Computed values

W3TeO12 (space group No. 1) by QSGW with the vertex -> quasiparticle band gap from QSGW including vertex corrections 4.20 eV
Nb2B3 (space group Cmcm), dilute Rh solute by r²SCAN -> solution enthalpy ΔH_sol of rhodium 0.21 eV, ΔH_sol(Rh) at saturation 0.69 eV, misfit volume of Rh -2.4 Å³